Calculated properties

crystal	functional	remark	distance to the nearest Co atom (at the easiest hop's saddle) [Å]	height above the clean surface's outermost atom (at the easiest hop's saddle) [Å]	Bader charge (at the easiest hop's saddle) [e]	magnitude of its Hirshfeld spin moment (at the easiest hop's saddle) [μB]
single Mo adatom on Co(0001) with Cr in a quarter of its top layer	RPBE	the added element's arrangement is assumed	2.24	1.56	0.19	0.37